hafnium palladium selenide (HfPd2Se6) [#12]; r2SCAN+rVV10; minimum first-shell distance around Pd: 2.478 Å; distance from Pd to its farthest first-shell neighbor: 2.563 Å